Calculated properties

Compound	System	Theory	Electron affinity [eV]
CdSe	(10-10) film, about 11 Å thick, with Te for the outermost Se	BLYP	4.06